Computed values

transition-state theory on r²SCAN+rVV10 run on H-containing amorphous SiBCN (8 at.% H, simulated as Si28B24N54C8H10), one Ne atom, at the bottleneck window of one cell, a ring made up of 3 Si, 4 B, 1 C and 6 N, centered 1.41 Å from the nearest atom of the guest-free glass, shortest contact r(Ne···H) = 1.88 Å (remark: not checked against measurements; the glass is a bond-switching model; uncertain by an order of magnitude or more; a real film may be far more permeable) finished: cell-specific log10 permeability (mol/(m s Pa), dilute gas, T = 25 °C) = -27.3, cell-specific log10 permeability (mol/(m s Pa), dilute gas, T = 200 °C) = -22.3, cell-specific log10 permeability (mol/(m s Pa), dilute gas, T = 400 °C) = -19.8
HSE06 ΔSCF run on film of HfO2 on nitrided-SiO2/Si(001), Si atom (bonded to 3 O at 1.61 to 1.63 Å and 1 N at 1.67 Å; 2.2 Å into the amorphous SiO2 from the Si/SiO2 interface at the channel's upper face) in a stack (remark: atoms' shifts narrowly missed their lab check; one small model of the interface; the frozen core made Si's shifts 12% too large in test molecules; includes this model's interface dipole) finished: Si 2p BE shift (reference: mean Si⁰ peak position inside the Si layer) = 2.51 eV
r²SCAN run on alpha-alumina, C-C pair (C_Al–C_Al), charge -4, C1 symmetry, local vibrational mode: the 2nd highest of 5, shared by the defect's C and C (remark: its lab check passed, but had no case like this) finished: harmonic wavenumber ν̃ = 1391 cm^-1, harmonic LVM frequency ω of the doubly ¹³C-labeled defect (both ¹²C replaced) = 1356 cm^-1, ¹⁸O-labelled mode wavenumber in the harmonic approximation (label replacing one ¹⁶O at 1.31 Å from the C of the defect) = 1366 cm^-1
r²SCAN run on amorphous oxide with a metal composition of In:Ga:Zn = 3:2:1, O atom (bonded to 2 In and 1 Zn; 3.56 Å from the defect) at an O vacancy (charge +2; the missing O was bonded to 4 In; nearest metals In at 2.4 Å, In at 2.6 Å, In at 2.6 Å, In at 2.7 Å and Ga at 3.8 Å) (remark: such values missed their lab check; a learned potential made the glass) finished: ¹⁷O quadrupole coupling constant (C_Q) = 4.86 MHz, EFG asymmetry parameter η = 0.63
transition-state theory on r²SCAN+rVV10 run on Ir/Ir(111), single adatom at an A-type step with alternating Ir and Cu edge atoms (remark: this method missed its lab check on barriers; the added element's arrangement is assumed) finished: single-path hop rate of a step-attached adatom along the step foot at 25 °C = 1.6e-11 s⁻¹, single-path hop rate of a step-attached adatom along the step foot at 100 °C = 8e-07 s⁻¹, single-path hop rate of a step-attached adatom along the step foot at 250 °C = 0.18 s⁻¹, single-path hop rate of a step-attached adatom along the step foot at 400 °C = 170 s⁻¹
ωB97M-V//ωB97X-D3(BJ) run on OH⁻ loss from PO2(OH)⁻ to form PO2 in the gas phase (remark: not checked against measurements) finished: dissociation energy at 0 K = 4.14 eV
transition-state theory on optB88-vdW//r²SCAN+rVV10 run on clean Mo(110) surface, reaction [CHO2]* + Mo(CO)6 → [CHO2]Mo(CO)5* + CO at a full inhibitor layer of HCOOH (bound by HCOOH → CHO2* + ½ H2; 7.2 per nm²), less one molecule per cell,, 10 Pa gas pressure, 1.54 nm² cell (remark: not checked against measurements; with estimated vibrations) finished: Arrhenius activation energy at 250 °C, relative to the adsorbed state = 1.77 eV, common logarithm of the forward reaction rate coefficient (per second, from the adsorbed state) at 250 °C = -4.0, log10 of the backward rate constant (s⁻¹) at 250 °C = -1.7, Ea,des of the gaseous product at 250 °C (Arrhenius) = 1.59 eV, log10 k in s⁻¹ for the product desorption step at 250 °C = 2.3, log10 of the reactive sticking coefficient at 250 °C = -14.1
HSE06-D3(BJ)//r²SCAN+rVV10 run on hydroxylated monoclinic ZrO2(-111), with 4.5 bridging OH per nm², reaction O-H* + MoOCl4 → O-MoOCl3* + HCl, 1.33 nm² cell (remark: r2SCAN+rVV10 missed its lab check on barriers; a lower path may exist) finished: ETS − E(separated reactants) = -2.31 eV
LAK with a full core hole on r²SCAN geometries run on amorphous oxide with a metal composition of In:Ga:Zn = 10:1:1, O atom (neighbours Ga at 1.90 Å (which has 4 O), In at 2.09 Å (5 O), In at 2.29 Å (6 O), In at 2.29 Å (4 O); 2.69 Å from the defect) at an O vacancy (charge 0; the missing O was bonded to 3 In; nearest metals In at 2.0 Å, In at 2.1 Å, In at 2.3 Å, In at 2.9 Å and Zn at 3.2 Å), spectrum broadened by 1 eV, photon energies calibrated using the experimental ZnO peak (remark: not checked against measurements; a learned potential made the glass; it may ionize in a larger cell) finished: maximum cross-section σ_max of the 1st of 3 O K-edge absorption peaks = 0.65 Mb, X-ray absorption cross-section σ at the 2nd of 3 O K-edge peaks = 0.84 Mb, O K-edge absorption cross section at the 3rd of 3 peaks = 0.78 Mb
harmonic transition-state theory on r²SCAN+rVV10//rev-vdW-DF2 run on elementary step *AlH(N(CH3)2) → *AlH + *N(CH3)2 on the Al termination of RuAl(100) (remark: the same calculation in rev-vdW-DF2 missed its lab check on barriers) finished: log10 of the forward rate constant in s⁻¹ at 200 °C = 0.2, log10 of the forward rate constant in s⁻¹ at 300 °C = 2.7, log10 of the forward rate constant in s⁻¹ at 400 °C = 4.4, log10 of the reverse rate constant in s⁻¹ at 300 °C, per site at unit coverages = 9.9
PBEsol run on α-cristobalite SiO2(101) with 4.9 single silanols per nm², band of the Hf-O stretch of O bonded to C and Hf (2 modes per cell) at the reacting site after the step O-H* + Hf(OMe)4 → O-Hf(OMe)3* + MeOH, 1.6 nm² cell (remark: not checked against measurements; the product may have lower forms; less sure, as it couples to atoms that were held; rough, from few k-points) finished: in-plane IR intensity per cell (x + y) = 34 km/mol
rev-vdW-DF2 run on decomposition of the WO adsorbate to W and O adatoms on tungsten (110) finished: tungsten-oxygen distance in the activated complex (bond being broken) = 2.03 angstrom, imaginary frequency of the transition state (magnitude, rigid slab) = 39 cm^-1, Bader charge on the adsorbate in the transition state (net) = -0.85 e, zero-point energy correction to the forward activation energy = -0.02 eV
HSE06 on r²SCAN geometries run on interstitial Cu in p-OSG (SiCOH), CH3/Si = 2/3, charge +1, Fermi level at the gap centre, ⟨lowest-energy site⟩ averaged over the simulation cells (remark: not checked against measurements; the glass is a bond-switching model) finished: formation energy with μ_Cu set to the energy of an isolated Cu atom = -1.50 eV
r²SCAN run on amorphous InGaZnO4 (cooled at 3 K/ps), O atom (bonded to 1 Ga and 3 Zn; 3.99 Å from the defect) at an O vacancy holding two H (charge +2; as one H on metal and a hydroxyl; the missing O was bonded to 2 In, 1 Ga and 1 Zn; nearest metals Ga at 1.9 Å, Zn at 2.1 Å, In at 2.3 Å, In at 2.5 Å and Zn at 3.3 Å) (remark: not checked against measurements; a learned potential made the glass; without the cell's charged background, about 0.2 eV higher per unit of positive charge; with the core hole its sign may differ) finished: initial-state O 1s binding energy relative to the average for oxygen in the defect-free film = -0.36 eV, initial-state chemical shift of the O 1s XPS binding energy from the same atom's defect-free value = 0.04 eV
B2GP-PLYP-D3(BJ)//ωB97X-D3(BJ) run on gaseous SbEt2, name: diethylantimony (remark: not checked against measurements) finished: vertical ionization potential = 7.37 eV, IE_ad = 7.26 eV, electron affinity (vertical) = 0.83 eV, adiabatic electron affinity EA_ad = 0.94 eV, negative-ion vertical detachment energy = 0.92 eV
r²SCAN run on F on O's site in amorphous In-Zn oxide (In:Zn = 5:1), at an O site originally bonded to Zn at 1.87 Å, Zn at 1.91 Å, In at 2.03 Å, Fermi level at the conduction band minimum, against ½F2 and ½O2 (remark: a learned potential made the glass; not checked against measurements; one site in one model; in a larger cell the conduction band may take its electrons; includes a lasting rearrangement of the glass) finished: formation energy at charge -1 = 1.11 eV
LAK on r²SCAN geometries run on non-crystalline In-Ga oxide of metal composition In:Ga = 3:1, Ga atom (bonded to 4 O; to 5 O without the defect; 2.40 Å from the defect) at an O vacancy (charge 0; the missing O was bonded to 1 In and 2 Ga; nearest metals Ga at 1.5 Å, In at 1.9 Å, Ga at 2.4 Å, Ga at 2.7 Å and Ga at 3.5 Å) (remark: such values missed their lab check; a learned potential made the glass; the sign means little, as η is near 1) finished: gallium-71 quadrupolar coupling C_Q = -20.4 MHz
PBEsol ΔSCF on r²SCAN+rVV10 geometries run on bare TiN(100), C atom (bonded to H, C and N; 3.0 Å above the adsorbate-free surface's top heavy atom) of intact adsorbed imidazole, coverage 0.86 per nm² (remark: its lab check passed, but had no case like this; the hole is probably overscreened in this small cell) finished: C 1s XPS peak position on a Fermi-referenced binding-energy scale calibrated with one measured line = 286.33 eV
r²SCAN-D4//ωB97X-D3(BJ) run on the gas-phase dissociative ionization e⁻ + GeMe(OH) → Ge(OH)⁺ + CH3 + 2 e⁻ (remark: not checked against measurements) finished: thermochemical threshold Eth(0 K) = 9.57 eV
one-shot HSE06 on r²SCAN+rVV10 orbitals and geometries run on isolated TiO2(100) slab of 5 cation planes built from the α-PbO2-like Pbcn phase, 4.5 x 5.5 x 4.9 Å reference cell for hkl, uncovered surfaces (remark: this method missed its lab check; the k-mesh can miss a band edge) finished: ionisation energy from the bulk band edge (mean of both faces) = 8.86 eV
harmonic transition-state theory on r²SCAN+rVV10//rev-vdW-DF2 run on reaction CN* → C* + N* on Ru/Si-terminated CsCl-type RuSi(110) (remark: the same calculation in rev-vdW-DF2 missed its lab check on barriers) finished: log10 of the forward rate constant in s⁻¹ at 200 °C = -11.1, log10 of the forward rate constant in s⁻¹ at 300 °C = -7.1, log10 of the forward rate constant in s⁻¹ at 400 °C = -4.3, log10 of the reverse rate constant in s⁻¹ at 300 °C, per site at unit coverages = -4.1
r²SCAN+rVV10 run on clean Ru(0001) surface, surface Ru atom (bonded to 9 Ru, and to Hf of the adsorbate; level with the adsorbate-free surface's top heavy atom) beside intact adsorbed HfCl4, coverage 0.99 × 10¹⁴ cm⁻² finished: d_min(Ru–Ru) = 2.57 angstrom, largest bonded Ru–Ru distance = 2.82 angstrom, r(Ru_surf–Hf_ads) = 2.54 angstrom
PBEsol run on orthorhombic yttrium monosilicide (Cmcm), chlorine displaced off-center from the yttrium lattice site (remark: not checked against measurements) finished: formation energy relative to the most stable Cl site in the extreme Y-rich limit, where a native defect has zero formation energy = 6.13 eV, formation energy relative to the most stable Cl site in the extreme Si-rich limit, where a native defect has zero formation energy = 0.00 eV, ΔEf relative to the most stable Cl site (midpoint chemical potentials) = 2.54 eV
transition-state theory on HSE06-D3(BJ)//r²SCAN+rVV10 run on amorphous Si3N4 with 4.3 NH2 and 4.3 NH per nm², diethyl sulfide adsorbed, 1.16 nm² cell (remark: not checked against measurements; one patch of a glass that a learned potential made; the slab has a lower form) finished: Arrhenius activation energy of molecular desorption at 250 °C = 0.64 eV, 150 °C rate constant for desorption as the intact molecule, as log10(k/s⁻¹) = 8.7, 250 °C rate constant for desorption as the intact molecule, as log10(k/s⁻¹) = 10.1, 350 °C rate constant for desorption as the intact molecule, as log10(k/s⁻¹) = 11.1, 450 °C rate constant for desorption as the intact molecule, as log10(k/s⁻¹) = 11.8